DFT results

HfMnRh2 [Fm-3m]
functional: r2SCAN
modulus of the Mn atomic spin moment with SO coupling: 4.10 μB
modulus of the Rh atomic spin moment with SO coupling: 0.40 μB
net spin magnetic moment including spin–orbit interaction: 4.85 μB per formula unit

SnTe3 [Cmcm]
functional: r2SCAN+rVV10
wavelength of the dip in R(λ): 680 nm
reflectivity at the dip: 61 %

Zr$_2$InAl$_2$ [P4/mbm, tetragonal]
functional: r2SCAN
remark: metallic, and in good metals electrons carry most of the heat
K/μ: 1.55
longitudinal elastic wave velocity (v$_l$): 5.80 km s⁻¹
transverse sound velocity: 3.42 km s⁻¹
average sound velocity: 3.79 km s⁻¹
Debye temperature T$_D$: 416 K
minimum lattice contribution to the thermal conductivity: 0.96 W/(m K)

Mg$_3$NiAu$_4$ [P4/mmm, tetragonal]
functional: r2SCAN
average volume of magnesium atoms by Bader partitioning: 5.6 Å3
average volume of nickel atoms by Bader partitioning: 11.7 Å3
average volume of gold atoms by Bader partitioning: 25.9 Å3

Sc$_5$Rh$_3$ [P6$_3$/mcm, hexagonal]
functional: r2SCAN
PDOS(E$_F$) of scandium 3d orbitals per eV per atom of Sc: 1.07
PDOS(E$_F$) of rhodium 4d orbitals per eV per atom of Rh: 0.28

Ce4Tm11S22 [C2/m]
functional: r2SCAN
distance between the nearest thulium and sulfur atoms: 2.62 Å
distance between the nearest cerium and sulfur atoms: 2.90 Å

La2RhPtZn4 [Amm2]
functional: r2SCAN
number of electrons in occupied 5d states per Pt atom: 9.1
centroid of the occupied Pt 5d PDOS (E$_F$ = 0): -3.64 eV
number of electrons in occupied 3d states per Zn atom: 10
centroid of the occupied Zn 3d PDOS (E$_F$ = 0): -7.24 eV

ZrNbO$_4$F [P222$_1$, orthorhombic]
functional: r2SCAN
stiffness coefficient c$_{44}$: 84.1 GPa
stiffness coefficient c$_{55}$: 38.9 GPa
stiffness coefficient c$_{66}$: 40.2 GPa